Calculated properties

Q: What does r2SCAN give for kesterite SnZnCuAgSe4?
A: The volume is 25 A^3/atom.